{"formula": "RuAl", "sg": "Pm-3m", "case": "substitutional W impurity at the Al site", "xc": "RPBE", "remark": "not checked against measurements", "E_f − E_f,min for W sites, Ru-rich limit bounded by zero native defect formation energy [eV]": 0.00, "E_f − E_f,min for W sites, Al-rich limit bounded by zero native defect formation energy [eV]": 0.00, "relative formation energy of W (most stable site = 0) at chemical potentials midway between the two limits [eV]": 0.00}